Compound, Theory, Remark, Result
SiH3SiH2* → SiH3* + SiH2* on Ru(0001), r2SCAN+rVV10//rev-vdW-DF2, the same calculation in rev-vdW-DF2 missed its lab check; an adsorbate has partly split, reaction barrier measured from the adsorbed reactant 0.35 eV
C2H6* dissociation to C2H5* + H* at the (111) surface of rhodium, optB88-vdW//rev-vdW-DF2, the same calculation in rev-vdW-DF2 missed its lab check, "reaction barrier measured from the adsorbed reactant 0.68 eV; apparent activation barrier, referenced to the gas-phase reactant 0.33 eV"
the reaction MoBr2* → MoBr* + Br* on Mo(110), optB88-vdW//rev-vdW-DF2, "the same calculation in rev-vdW-DF2 missed its lab check; the barrier may be too low, as DFT didn't follow the whole path", reaction barrier measured from the adsorbed reactant 0.29 eV
decomposition of adsorbed TiCl2 to adsorbed TiCl and adsorbed Cl on silicon-terminated TiSi(210) (indexed with b < c < a), RPBE//rev-vdW-DF2, -, reaction barrier measured from the adsorbed reactant 1.04 eV
CH2OH* → CH2* + OH* on W(110), rev-vdW-DF2, this method missed its lab check, reaction barrier measured from the adsorbed reactant 0.21 eV
loss of the N(CH₃)₂ ligand from Al(N(CH₃)₂)Cl₂* to form AlCl₂* and N(CH₃)₂* on the Al-terminated (110) surface of Al₃Ti, optB88-vdW//rev-vdW-DF2, the same calculation in rev-vdW-DF2 missed its lab check, "reaction barrier measured from the adsorbed reactant 0.94 eV; apparent activation barrier, referenced to the gas-phase reactant -1.54 eV"
the reaction CH3CH2C(O)CHCCC* → CH3CHC(O)CHCCC* + H* on Ir(211), RPBE//rev-vdW-DF2, -, reaction barrier measured from the adsorbed reactant 1.21 eV
the reaction cyclo[CCHCHCHCHCH]* → cyclo[CCCHCHCHCH]* + H* on Mo/Si-terminated tetragonal MoSi2(110), RPBE//rev-vdW-DF2, -, reaction barrier measured from the adsorbed reactant 0.26 eV